First-principles data

r2SCAN+rVV10 run on C2H8Br3CuNO in P-1 finished: elastic stiffness constant C24 = 3.7 GPa, elastic stiffness constant C25 = 0.7 GPa, elastic stiffness constant C26 = -1.6 GPa, elastic stiffness constant C34 = -0.9 GPa, elastic stiffness constant C35 = 0.5 GPa, elastic stiffness constant C36 = -3.0 GPa
r2SCAN+rVV10 run on Na3Ce2NpTe6 in C2/m finished: average electron effective mass = 2.90 mₑ